According to r²SCAN, antiperovskite Ca3PbO has a m_e* of 0.10 m_0. At the r²SCAN level, YMgPt2Zn2 (P-3m1, No. 164) shows a mean Y Bader volume of 15.3 Å3, a mean Mg Bader volume of 5.7 Å3, a mean Pt Bader volume of 28.3 Å3 and a mean Zn Bader volume of 15.0 Å3. According to r²SCAN+rVV10, La4IrS3 (Cmmm, No. 65) has a mean Bader effective charge Q_B of La of 1.60 e, a mean Bader effective charge Q_B of Ir of -1.96 e and a mean Bader effective charge Q_B of S of -1.48 e. At the r²SCAN level, SrZn2Si2 (P2_1/m, No. 11) shows a Sr 4d PDOS at E_F (states/eV/Sr atom) of 0.11, a Zn 3d PDOS at E_F (states/eV/Zn atom) of 0.008 and a Si 3p PDOS at E_F (states/eV/Si atom) of 0.21. According to r²SCAN+rVV10, Ga2BiSb (I-42d, No. 122) has an interband ε_2 at 0.5 eV of 3.7, an interband ε_2 at 0.75 eV of 4.2, an interband ε_2 at 1 eV of 5.5, an interband ε_2 at 1.25 eV of 11, an interband ε_2 at 1.5 eV of 24 and an interband ε_2 at 2 eV of 16. According to r²SCAN, Ca2GeB2O7 (P-421m) has a shear modulus of elasticity of 83.9 GPa, a Young's modulus of 211 GPa, a Poisson's coefficient ν of 0.26, a density of 3.76 g/cc, a bulk modulus (K) of 143 GPa and a universal elastic anisotropy index of 0.13. At the r²SCAN level, PbY2Si2S8 (Cc, No. 9) shows a lead electric field gradient (V_zz) of 17.9 ×10²¹ V/m² and an electric field gradient asymmetry η at the lead nucleus of 0.49. According to r²SCAN + spin-orbit coupling, Cs2UO2(P2O7) (Pmmn, No. 59) has a magnitude of the valence-band spin splitting of 0.00 meV, a VB spin-splitting coefficient α of 0.00 eV Å, a spin-splitting energy ΔE (CB) of 0.00 meV and a coefficient α of the linear-in-k spin splitting in the conduction band of 0.00 eV Å. According to r²SCAN+rVV10, Bi4O4ICl3 (P4mm) has a m* of holes parallel to the (001) plane of 0.50 m_0. According to r²SCAN, Cu4Au3Ge (P4/mmm, No. 123) has a Cu 3d PDOS at E_F (states/eV/Cu atom) of 0.10, an Au 5d PDOS at E_F (states/eV/Au atom) of 0.076, a Ge 4s PDOS at E_F (states/eV/Ge atom) of 0.096 and a Ge 4p PDOS at E_F (states/eV/Ge atom) of 0.35. At the r²SCAN level, ordered Ba0.5Sr0.5Ga (Amm2, No. 38) shows a ρλ product along the least favorable axis of 48.7 ×10⁻¹⁶ Ω m² and a current spin polarization of -27 %. According to r²SCAN+rVV10, Ca3SmSb3 (Cc, No. 9) has a mean Ca Bader volume of 15.2 Å3, a mean Sm Bader volume of 21.4 Å3 and a mean Sb Bader volume of 47.3 Å3.